Task: estimate the r²SCAN shifted to the HSE06 gap result for GdB6O9(OH)3 (R3c).
Answer: n_∞ 1.56, electronic part of the relative permittivity (ε_el) 2.43, n at 589 nm 1.57, Δn (long-wavelength limit) 0.027, birefringence Δn at 589 nm 0.028 and V-number 100

Task: estimate the r²SCAN+rVV10 shifted to the HSE06 gap result for triclinic C₇H₁₂Cl₃CuNO (No. 2).
Answer: n_∞ 1.70, electronic part of the relative permittivity (ε_el) 2.90, n at 589 nm 1.74, Δn (long-wavelength limit) 0.247, birefringence Δn at 589 nm 0.280 and V-number 23

Task: estimate the r²SCAN+rVV10 shifted to the HSE06 gap result for Rb2LiUS4 (P2/m).
Answer: n_∞ 2.18, electronic part of the relative permittivity (ε_el) 4.73, n at 589 nm 2.30, Δn (long-wavelength limit) 0.241, birefringence Δn at 589 nm 0.311 and E_onset (direct absorption, α = 1/μm) 2.70 eV

Q: What does r²SCAN shifted to the HSE06 gap give for RaGdF5 (C2/c)?
A: The n_∞ is 1.55, the electronic part of the relative permittivity (ε_el) is 2.40, the n at 589 nm is 1.56, the Δn (long-wavelength limit) is 0.014, the birefringence Δn at 589 nm is 0.014 and the V-number is 110.

Task: estimate the r²SCAN+rVV10 shifted to the HSE06 gap result for Ca4AsS2Br (I4/mmm).
Answer: n_∞ 2.31, electronic part of the relative permittivity (ε_el) 5.35, n at 589 nm 2.55, Δn (long-wavelength limit) 0.010, birefringence Δn at 589 nm 0.065 and E_onset (direct absorption, α = 1/μm) 2.26 eV

Task: estimate the r²SCAN shifted to the HSE06 gap result for SrTe2F11 (Ibam).
Answer: n_∞ 1.80, electronic part of the relative permittivity (ε_el) 3.23, n at 589 nm 3.28, Δn (long-wavelength limit) 0.480, birefringence Δn at 589 nm 3.122 and E_onset (direct absorption, α = 1/μm) 1.42 eV

Q: What does r²SCAN+rVV10 shifted to the HSE06 gap give for monoclinic C₁₂H₁₀Br₂CdN₄S₂ (No. 15)?
A: The n_∞ is 1.96, the electronic part of the relative permittivity (ε_el) is 3.83, the n at 589 nm is 2.08, the Δn (long-wavelength limit) is 0.354, the birefringence Δn at 589 nm is 0.440 and the E_onset (direct absorption, α = 1/μm) is 2.24 eV.

Q: What does r²SCAN shifted to the HSE06 gap + spin-orbit coupling give for tetragonal Ca1 Sn4 Te5 (No. 139)?
A: The n_∞ is 6.09, the electronic part of the relative permittivity (ε_el) is 37.1, the n at 589 nm is 3.62, the Δn (long-wavelength limit) is 1.142, the birefringence Δn at 589 nm is 1.871 and the E_onset (direct absorption, α = 1/μm) is 0.36 eV.

Task: estimate the r²SCAN shifted to the HSE06 gap + spin-orbit coupling result for Tl5I3Br2 (C2/m).
Answer: n_∞ 2.41, electronic part of the relative permittivity (ε_el) 5.79, n at 589 nm 2.68, Δn (long-wavelength limit) 0.022, birefringence Δn at 589 nm 0.032 and E_onset (direct absorption, α = 1/μm) 2.35 eV

Q: What does r²SCAN+U shifted to the HSE06 gap give for TbCrO3 (Pnma)?
A: The n_∞ is 2.10, the electronic part of the relative permittivity (ε_el) is 4.43, the n at 589 nm is 2.15, the Δn (long-wavelength limit) is 0.033, the birefringence Δn at 589 nm is 0.037 and the V-number is 37.

Q: What does r²SCAN+U shifted to the HSE06 gap give for Fr2AgCoF6 (Immm)?
A: The n_∞ is 1.72, the electronic part of the relative permittivity (ε_el) is 2.96, the n at 589 nm is 1.78, the Δn (long-wavelength limit) is 0.020, the birefringence Δn at 589 nm is 0.061 and the V-number is 9.9.

Task: estimate the r²SCAN+U shifted to the HSE06 gap result for rhombohedral Ca4 Co1 O6 (No. 167).
Answer: n_∞ 2.14, electronic part of the relative permittivity (ε_el) 4.56, n at 589 nm 2.26, Δn (long-wavelength limit) 0.028, birefringence Δn at 589 nm 0.035 and V-number 10

Task: estimate the r²SCAN+rVV10 shifted to the HSE06 gap result for trigonal I7 S1 Ta3 (No. 156).
Answer: n_∞ 2.85, electronic part of the relative permittivity (ε_el) 8.13, n at 589 nm 2.77, Δn (long-wavelength limit) 0.315, birefringence Δn at 589 nm 0.520 and E_onset (direct absorption, α = 1/μm) 1.34 eV

Task: estimate the r²SCAN+rVV10 shifted to the HSE06 gap result for rhombohedral Ga2 Hg1 I2 (No. 166).
Answer: n_∞ 3.50, electronic part of the relative permittivity (ε_el) 12.3, n at 589 nm 4.81, Δn (long-wavelength limit) 0.672, birefringence Δn at 589 nm 1.556 and E_onset (direct absorption, α = 1/μm) 1.78 eV

Q: What does r²SCAN shifted to the HSE06 gap give for orthorhombic As1 H2 K1 (No. 59)?
A: The n_∞ is 1.86, the electronic part of the relative permittivity (ε_el) is 3.44, the n at 589 nm is 1.97, the Δn (long-wavelength limit) is 0.104, the birefringence Δn at 589 nm is 0.210 and the E_onset (direct absorption, α = 1/μm) is 2.56 eV.

Task: estimate the r²SCAN shifted to the HSE06 gap result for KF3 (P212121).
Answer: n_∞ 1.75, electronic part of the relative permittivity (ε_el) 3.05, n at 589 nm 1.83, Δn (long-wavelength limit) 0.557, birefringence Δn at 589 nm 0.660 and V-number 11

Q: What does r²SCAN shifted to the HSE06 gap give for Th2PON (P3m1)?
A: The n_∞ is 2.84, the electronic part of the relative permittivity (ε_el) is 8.04, the n at 589 nm is 3.17, the Δn (long-wavelength limit) is 0.053, the birefringence Δn at 589 nm is 0.025 and the E_onset (direct absorption, α = 1/μm) is 2.41 eV.

Task: estimate the r²SCAN+rVV10 shifted to the HSE06 gap result for monoclinic Br1 H1 I1 Rb1 (No. 6).
Answer: n_∞ 1.74, electronic part of the relative permittivity (ε_el) 3.04, n at 589 nm 1.79, Δn (long-wavelength limit) 0.367, birefringence Δn at 589 nm 0.422 and V-number 23

Q: What does r²SCAN+rVV10 shifted to the HSE06 gap give for triclinic C₁₄H₁₄Cl₂FeN₃O₃ (No. 2)?
A: The n_∞ is 1.76, the electronic part of the relative permittivity (ε_el) is 3.11, the n at 589 nm is 1.81, the Δn (long-wavelength limit) is 0.277, the birefringence Δn at 589 nm is 0.299 and the V-number is 23.

Task: estimate the r²SCAN+U shifted to the HSE06 gap result for cubic Br6 Cs2 U1 (No. 225).
Answer: n_∞ 1.77, electronic part of the relative permittivity (ε_el) 3.14, n at 589 nm 1.81, V-number 27, E_onset (direct absorption, α = 1/μm) 3.14 eV and calculated blueshift of the absorption onset from the bandgap 0.13 eV

Task: estimate the r²SCAN+rVV10 shifted to the HSE06 gap result for monoclinic Mg1 Np1 S4 Tl2 (No. 10).
Answer: n_∞ 2.66, electronic part of the relative permittivity (ε_el) 7.08, n at 589 nm 2.95, Δn (long-wavelength limit) 0.143, birefringence Δn at 589 nm 0.171 and E_onset (direct absorption, α = 1/μm) 2.22 eV

Q: What does r²SCAN shifted to the HSE06 gap give for KPaN2 (R-3m)?
A: The n_∞ is 2.36, the electronic part of the relative permittivity (ε_el) is 5.55, the n at 589 nm is 2.48, the Δn (long-wavelength limit) is 0.370, the birefringence Δn at 589 nm is 0.439 and the V-number is 14.

Q: What does r²SCAN shifted to the HSE06 gap + spin-orbit coupling give for trigonal Ba1 La1 Np1 O6 (No. 163)?
A: The n_∞ is 1.97, the electronic part of the relative permittivity (ε_el) is 3.87, the n at 589 nm is 2.03, the Δn (long-wavelength limit) is 0.147, the birefringence Δn at 589 nm is 0.163 and the V-number is 18.

Task: estimate the r²SCAN+rVV10 shifted to the HSE06 gap result for orthorhombic CaCl₂·H₂O (No. 62).
Answer: n_∞ 1.71, electronic part of the relative permittivity (ε_el) 2.93, n at 589 nm 1.73, Δn (long-wavelength limit) 0.025, birefringence Δn at 589 nm 0.025 and V-number 50

Task: estimate the r²SCAN shifted to the HSE06 gap result for CsCuHgF6 (Imma).
Answer: n_∞ 1.72, electronic part of the relative permittivity (ε_el) 2.94, n at 589 nm 1.79, Δn (long-wavelength limit) 0.071, birefringence Δn at 589 nm 0.105 and E_onset (direct absorption, α = 1/μm) 3.06 eV

Task: estimate the r²SCAN+rVV10 shifted to the HSE06 gap result for trigonal Cs2 La1 Lu1 S4 (No. 164).
Answer: n_∞ 2.18, electronic part of the relative permittivity (ε_el) 4.73, n at 589 nm 2.27, Δn (long-wavelength limit) 0.058, birefringence Δn at 589 nm 0.072 and V-number 15

Q: What does r²SCAN shifted to the HSE06 gap + spin-orbit coupling give for Na2Pb3Te4 (C2/m)?
A: The n_∞ is 3.40, the electronic part of the relative permittivity (ε_el) is 11.5, the n at 589 nm is 4.35, the Δn (long-wavelength limit) is 0.859, the birefringence Δn at 589 nm is 1.423 and the E_onset (direct absorption, α = 1/μm) is 1.27 eV.

Q: What does r²SCAN+U shifted to the HSE06 gap give for triclinic Cr4 F11 O1 (No. 1)?
A: The n_∞ is 1.75, the electronic part of the relative permittivity (ε_el) is 3.07, the n at 589 nm is 1.83, the Δn (long-wavelength limit) is 0.305, the birefringence Δn at 589 nm is 0.428 and the E_onset (direct absorption, α = 1/μm) is 3.08 eV.

Task: estimate the r²SCAN shifted to the HSE06 gap result for CaMg3O4 (Pmmm).
Answer: n_∞ 1.75, electronic part of the relative permittivity (ε_el) 3.07, n at 589 nm 1.77, Δn (long-wavelength limit) 0.014, birefringence Δn at 589 nm 0.014 and V-number 54

Task: estimate the r²SCAN shifted to the HSE06 gap result for CsMoO2F3 (Imma).
Answer: n_∞ 1.69, electronic part of the relative permittivity (ε_el) 2.86, n at 589 nm 1.72, Δn (long-wavelength limit) 0.218, birefringence Δn at 589 nm 0.240 and V-number 37

Q: What does r²SCAN+rVV10 shifted to the HSE06 gap give for monoclinic C₁₂H₁₈CuN₄O₄ (No. 4)?
A: The n_∞ is 1.71, the electronic part of the relative permittivity (ε_el) is 2.94, the n at 589 nm is 1.75, the Δn (long-wavelength limit) is 0.094, the birefringence Δn at 589 nm is 0.107 and the V-number is 29.

Q: What does r²SCAN+rVV10 shifted to the HSE06 gap give for rhombohedral Br6 Ce1 Pb1 (No. 148)?
A: The n_∞ is 2.20, the electronic part of the relative permittivity (ε_el) is 4.82, the n at 589 nm is 2.59, the Δn (long-wavelength limit) is 0.006, the birefringence Δn at 589 nm is 0.093 and the E_onset (direct absorption, α = 1/μm) is 2.20 eV.